Computed values

gaseous Cu(C10H12NO)2 (C10H12NO has SMILES CC(C)N=c1cccccc1[O-]), from the crystal with space group P41212, 4 formula units per primitive cell
functional: r2SCAN on an unrelaxed geometry taken from a crystal
E(S = 3/2) − E(S = 1/2): 202 kJ mol⁻¹